First-principles data

Task: estimate the r²SCAN result for Sb on the Ti site (SbTi) in CaPd3Ti4O12 in Im-3, #204 (on 1 of 8 sublattice sites).
Answer: length of lattice vector a 7.534 Å, average of the 6 shortest interatomic distances from the doping site 1.986 Å and relative variation of the volume per atom 1.162 %

Task: estimate the r²SCAN result for Zr2PdGe2 in C2/m.
Answer: length of lattice vector a 10.39 Å, lattice parameter b 4.028 Å and cell parameter along the c axis 9.700 Å

Task: estimate the GGA-PBEsol result for Y on the Pu site (YPu) in PuH3 in P-3m1, #164 (on 1 of 12 sublattice sites).
Answer: length of lattice vector a 3.638 Å, cell parameter along the c axis 6.514 Å, average of the 11 shortest interatomic distances from the doping site 2.272 Å and relative variation of the volume per atom -1.195 %

Task: estimate the r²SCAN result for K on the Ba site (KBa) in Ba2Pt6GaGe in R-3m, #166 (on 1 of 6 sublattice sites).
Answer: length of lattice vector a 6.729 Å, cell parameter along the c axis 16.66 Å, average of the 13 shortest interatomic distances from the doping site 3.520 Å and relative variation of the volume per atom -0.375 %

Q: What does r²SCAN give for Mg on the Ti site (MgTi) (site 1 of 2) in Ti2Ir2Co2GaAl in P-4m2, #115 (on 1 of 8 sublattice sites)?
A: The length of lattice vector a is 4.236 Å, the cell parameter along the c axis is 5.996 Å, the average of the 8 shortest interatomic distances from the doping site is 2.647 Å and the relative variation of the volume per atom is -0.170 %.

Task: estimate the r²SCAN result for WTi8CrC10 in C2/m, #12.
Answer: length of lattice vector a 24.98 Å, lattice parameter b 3.056 Å and cell parameter along the c axis 5.275 Å

Q: What does r²SCAN give for Pb on the In site (PbIn) (12-fold site) in Ca3In4Ge2 in P31m, #157 (on 1 of 12 sublattice sites)?
A: The length of lattice vector a is 7.657 Å, the cell parameter along the c axis is 4.546 Å, the average of the 12 shortest interatomic distances from the doping site is 3.348 Å and the relative variation of the volume per atom is 1.150 %.

Q: What does HSE give for Zn on the Al site (ZnAl) (site 2 of 2) in ScAl2B3N6 in Cm, #8 (on 1 of 6 sublattice sites)?
A: The length of lattice vector a is 11.20 Å, the lattice parameter b is 2.843 Å, the cell parameter along the c axis is 6.588 Å, the average of the 4 shortest interatomic distances from the doping site is 1.963 Å and the relative variation of the volume per atom is -0.077 %.